First-principles data

CrIr/HfO2 stack by DFT-r2SCAN (remark: a learned potential made the glass; this method failed a lab check: effective work function on HfO₂) -> eWF 4.376 eV
cubic ZnS(110)/AgAlS2(110) heterointerface by r²SCAN+rVV10 (remark: this method missed its lab check) -> band offset VBM(ZnS) − VBM(AgAlS2) -0.54 eV, band offset CBM(ZnS) − CBM(AgAlS2) -0.35 eV